Computed values

Formula & Symmetry & System & Method & Remark & Substitutional energy [eV] \\
\hline
2H-WTe2 & - & point defect Br_Te, substituted fraction x = 1/16 & PBE & doubtful: it includes the strain energy of another functional's geometry & 0.29 \\
Cr3Si-type Nb3Pt & - & point defect Pd_Pt, substituted fraction x = 1/8 & PBEsol & - & 1.02 \\
ordered Si0.875Ge0.125 & P-43m, #215 & point defect Sn_Ge, substituted fraction x = 1/4 & TPSS & doubtful: it includes the strain energy of another functional's geometry & 0.58 \\
In3Ga2P4As & Cm, #8 & point defect Te_P (site 2 of 4), substituted fraction x = 1/12 & PET-OMat-S (machine-learned potential) & - & 0.08 \\